First-principles data

Within r²SCAN0, rhombohedral B<sub>5</sub>PAs<sub>3</sub>Sb (space group R3m) is found to have a theoretical minimum direct band gap of 3.202 eV.